DFT results

Within r²SCAN, tetragonal Ta₄Rh₅Sb₅ in I-4 (at 300 K) is found to have a phonon frequency below which 50% of the heat is carried for a grain size of 100 nm of 65 cm^-1 and a phonon frequency below which 90% of the heat is carried for a grain size of 100 nm of 154 cm^-1.
Within r2SCAN+U, orthorhombic CuCoGaO₄ in Imma (at 600 K) is found to have a median mean free path Λ of thermal energy carriers of 68 nm, a median group velocity of heat-carrying phonons of 3.8 km s⁻¹ and a median phonon lifetime (heat-carrying modes) of 16 ps.
orthorhombic Cs₃Cu₂Br₅ in Pnma was studied in r2SCAN+rVV10, where its vibrational Helmholtz free energy at 50 K equals 13 meV per atom, its vibrational Helmholtz free energy at 100 K equals 2 meV per atom, its vibrational Helmholtz free energy at 200 K equals -36 meV per atom, its vibrational Helmholtz free energy at 298 K equals -85 meV per atom, its vibrational Helmholtz free energy at 600 K equals -280 meV per atom and its vibrational Helmholtz free energy at 1000 K equals -599 meV per atom.
The Ba(3d) photoemission peak of orthorhombic Ba₂WO₅ in Pnma (reference: barium, in space group 229) was studied in r²SCAN, where its binding energy with respect to the top of the valence band equals 778.12 eV, its ΔBE equals -2.38 eV, its core-level shift in the initial-state approximation equals -4.26 eV and its final-state relaxation component of ΔBE equals 1.88 eV.
Within r²SCAN, chalcopyrite BeGeP₂ is found to have a peak center of the strongest Raman line of 334 cm^-1, a Raman peak area percent (strongest line) of 35, a Raman efficiency (strongest line) of 3900 ×10⁻⁹ per cm per sr, a spectrally integrated Raman efficiency (all bands) of 11000 ×10⁻⁹ per cm per sr and an average electronic dielectric constant of 9.57.
trigonal BaZrTeO₆ in P-31c was studied in HSE, where its high-frequency dielectric constant equals 3.23, its refractive index (RI) equals 1.80, its optical birefringence equals 0.174, its reflectivity below the band gap equals 0.081 and its clamped-ion polarisability equals 14.9 Å³ per formula unit.
Electrons in BaSrCaSeO6 in F-43m was studied in r2SCAN + spin-orbit coupling, where its Seebeck coefficient at 900 K and a carrier concentration of 1e+18 cm⁻³ equals -597 μV/K, its Seebeck coefficient at 900 K and a carrier concentration of 1e+19 cm⁻³ equals -401 μV/K, its Seebeck coefficient at 900 K and a carrier concentration of 1e+20 cm⁻³ equals -224 μV/K and its Seebeck coefficient at 900 K and a carrier concentration of 1e+21 cm⁻³ equals -119 μV/K.
orthorhombic Sr₃MnN₃ in Cmcm was studied in r²SCAN, where its vibrational Helmholtz free energy at 50 K equals 50 meV per atom, its vibrational Helmholtz free energy at 100 K equals 48 meV per atom, its vibrational Helmholtz free energy at 200 K equals 34 meV per atom, its vibrational Helmholtz free energy at 298 K equals 11 meV per atom, its vibrational Helmholtz free energy at 600 K equals -98 meV per atom and its vibrational Helmholtz free energy at 1000 K equals -300 meV per atom.
Within r2SCAN+U, triclinic NiV₃O₈ in P1 (remark: without LO-TO splitting) is found to have a top zone-centre optical mode of 1003 cm^-1.
Electrons in Y4N2Se2S in C2/m was studied in HSE06 + spin-orbit coupling, where its Seebeck coefficient at 300 K and a carrier concentration of 1e+18 cm⁻³ equals -584 μV/K, its Seebeck coefficient at 300 K and a carrier concentration of 1e+19 cm⁻³ equals -386 μV/K, its Seebeck coefficient at 300 K and a carrier concentration of 1e+20 cm⁻³ equals -191 μV/K and its Seebeck coefficient at 300 K and a carrier concentration of 1e+21 cm⁻³ equals -29 μV/K.
Within r²SCAN, monoclinic ZnMo₂O₇ in P2₁ is found to have a refractive index for light polarized along the b axis of 1.724, a refractive index with the optical electric field at polar angle 77° from the z-axis and azimuthal angle 180° from the x-axis of 1.751 and a refractive index with the optical electric field at polar angle 13° from the z-axis and azimuthal angle 0° from the x-axis of 1.828.
Within r²SCAN, ZnB2O4 in C2/c (at 300 K) is found to have a phonon frequency below which 50% of the heat is carried for a grain size of 100 nm of 202 cm^-1 and a phonon frequency below which 90% of the heat is carried for a grain size of 100 nm of 573 cm^-1.
gamma′-TiCo₃ was studied in r²SCAN, where its Ti–Co nearest-neighbor distance equals 2.54 Å.
trigonal SrRh₂O₆ in P-31m was studied in PBEsol+U (remark: without LO-TO splitting), where its top zone-centre optical mode equals 636 cm^-1.
trigonal LiMnFeF₆ in P321 was studied in r2SCAN+U and HSE06, where its maximum thickness-shear-mode (TSM) coupling coefficient k² equals 0.8 %, its maximum e_31,f of a clamped film equals 0.24 C m⁻² and its maximum harvesting FOM (e_31,f)²/(ε_0ε_r) equals 0.82 GPa.
Within r2SCAN+rVV10, monoclinic Ir(SO₄)₂ in C2/m is found to have a convex hull distance ΔE_hull of 20 meV per atom, an atomization energy per atom of 4.42 eV per atom, a volumetric mass density of 4.54 g cm⁻³, a formation enthalpy with spin-orbit coupling of -1.107 eV per atom and an atomisation energy per atom including spin-orbit effects of 4.36 eV per atom.
Within r²SCAN, tetragonal ordered HgSn₀.₅Si₀.₅P₂ in I-4 is found to have a refractive index for light polarized perpendicular to the c axis of 3.646 and a n (E ∥ c) of 3.609.
triclinic MnIn₂F₆ in P-1 was studied in r2SCAN+U, where its maximum phonon frequency equals 536 cm^-1, its highest Γ-point LO phonon wavenumber equals 536 cm^-1, its ⟨ω_ph⟩ equals 225 cm^-1, its θ_D (from mean phonon frequency) equals 432 K, its largest frequency gap in the phonon band structure equals 0 cm^-1 and its zero-point energy equals 41.9 meV per atom.
Within r2SCAN+U, orthorhombic Ba₂Mn₂O₅ in Pbam is found to have a r.m.s. amplitude of vibration of oxygen parallel to the a axis at 298 K of 0.086 Å, an rms displacement u_rms of O along [010] at T = 298 K of 0.085 Å and an rms displacement of O along c at 298 K of 0.076 Å.
orthorhombic CuSO₄ in Pnma was studied in r²SCAN, where its vibrational Helmholtz free energy at 50 K equals 91 meV per atom, its vibrational Helmholtz free energy at 100 K equals 89 meV per atom, its vibrational Helmholtz free energy at 200 K equals 81 meV per atom, its vibrational Helmholtz free energy at 298 K equals 66 meV per atom, its vibrational Helmholtz free energy at 600 K equals -11 meV per atom and its vibrational Helmholtz free energy at 1000 K equals -165 meV per atom.
Within r2SCAN + spin-orbit coupling, p-type carriers in ZB GaAs (remark: The undoped crystal's own electrons and holes change the coefficient by 10 μV/K or more up to 10¹⁸ per cm³ at 900 K, and the second set's often at heavier doping and lower temperature too. Those values hang on the gap, and on giving electrons and holes the same relaxation time. r2SCAN usually makes a gap too narrow. HSE06 gives these bands a gap of 1.26 eV) is found to have a Seebeck coefficient at 600 K and a carrier concentration of 1e+18 cm⁻³ of 548 μV/K, a Seebeck coefficient at 600 K and a carrier concentration of 1e+19 cm⁻³ of 353 μV/K, a Seebeck coefficient at 600 K and a carrier concentration of 1e+20 cm⁻³ of 180 μV/K and a Seebeck coefficient at 600 K and a carrier concentration of 1e+21 cm⁻³ of 74 μV/K.
Within r²SCAN, Sc4Bi3Se in Cmmm is found to have an ω_p (E ∥ a) of 3.1 eV, a plasma energy ħω_p in the b direction of 3.2 eV and a c-axis plasma frequency of 3.3 eV.
monoclinic Ag₂GaS₃ in Cc (at 300 K) was studied in r²SCAN (remark: metallic, and in good metals electrons carry most of the heat; the lattice part leaves out scattering by electrons, so may be too high), where its lattice thermal conductivity along the a axis within a single 100 nm grain equals 0.78 W/m·K, its b-axis lattice thermal conductivity of a single 100 nm grain equals 0.77 W/m·K and its lattice thermal conductivity along the c axis within a single 100 nm grain equals 0.99 W/m·K.
Within r²SCAN, NaSr3BiO6 in R-3c is found to have a vibrational Helmholtz free energy at 50 K of 49 meV per atom, a vibrational Helmholtz free energy at 100 K of 47 meV per atom, a vibrational Helmholtz free energy at 200 K of 34 meV per atom, a vibrational Helmholtz free energy at 298 K of 12 meV per atom, a vibrational Helmholtz free energy at 600 K of -95 meV per atom and a vibrational Helmholtz free energy at 1000 K of -294 meV per atom.